* TiAl (P4/mmm), L10 structure, in biaxial tension in (100), equal strains in the plane, free along its normal: r2SCAN meta-GGA (remark: run without spin, though a magnetic state lies lower at the highest stress) shortest Al-Al distance (among the unstrained crystal's neighbours, at the highest stress) 2.8 Å, longest Al-Al distance (among the unstrained crystal's neighbours, at the highest stress) 2.80 Å
* cubic Al3Sc (Pm-3m), L12 phase, under P = 4 GPa, shear on the (111) plane in the [11-2] direction, remaining stress components relaxed, shear stress and strain referred to the hydrostatically compressed state: r2SCAN meta-GGA shortest Al-Al distance (among the unstrained crystal's neighbours, at the highest stress) 2.81 Å, longest Al-Al distance (among the unstrained crystal's neighbours, at the highest stress) 3.19 Å, shortest Al-Sc distance (among the unstrained crystal's neighbours, at the highest stress) 2.81 Å, longest Al-Sc distance (among the unstrained crystal's neighbours, at the highest stress) 3.19 Å